Calculated properties

At the DFT-r2SCAN level, SnGeSi2O8 (C2) (remark: doubtful: it includes the strain energy of another functional's geometry) shows an enthalpy of mixing ΔH_mix from the C2221 end members GeSiO4 and SnSiO4 of 0.767 meV per atom.